* bare Ru(0001), reaction HfCp2Cl2 → C10H9Cl2Hf* + H* (by C-H scission; HfCp2Cl2 = dichlorobis(cyclopentadienyl)hafnium) at a full inhibitor layer of acetylacetone (enol) (bound by Hacac → C5H7O2* + ½ H2; 2.5 per nm²), 1.57 nm² cell: rev-vdW-DF2//r²SCAN+rVV10 (remark: not checked against measurements; the inhibitors move aside, over an unknown barrier) ΔE_rxn (separated reactants → adsorbed products) 0.28 eV
* reaction MoCp2Cl2* → MoCpCl2* + (Cp)* on Mo(110): RPBE//rev-vdW-DF2 (remark: this method puts whole depositions too far uphill) reaction energy with each species adsorbed separately -2.74 eV